Calculated properties

Calculations on the reaction MoCp2Cl2* → Mo(cyclo[CCHCHCHCH])CpCl2* + H* on Mo(110) precovered with 6.8 Cl per nm² (1.75 nm² cell) with rev-vdW-DF2 (remark: this method missed its lab check on clean surfaces' barriers; an adsorbed state may be short-lived) yield an ETS − EIS, with the adsorbed reactant as initial state of 0.72 eV.